Computed values

interstitial O at the (112)[1-10] symmetric tilt grain boundary in C11b WSi2 (one solute atom per 0.82 nm²) was studied in r2SCAN meta-GGA (remark: not checked against measurements), where its segregation energy for the energetically preferred site, interstitial solute in bulk WSi$_{2}$ as reference (negative = stable segregation) equals -2.02 eV.